Calculated properties

Calculations on In2GaAlP4 (Cm) with GFN1-xTB (tight binding) yield a V/N of 24 Å3/atom.